Simulation summary

Within HSE06 hybrid DFT, Be on B's site next to Si on B's site in h-BN in P63/mmc (at the measured lattice, charge +1, spin 1/2, about C1 symmetry, nucleus: B with 3 N at 1.42 to 1.46 Å, 1.46 Å from the atom with the most spin) (remark: in a test radical the isotropic part was over 25% off the all-electron value) is found to have an isotropic ¹¹B hyperfine coupling a of -19.1 MHz and an axial ¹¹B hyperfine coupling b (A∥ = a + 2b) of 3.05 MHz.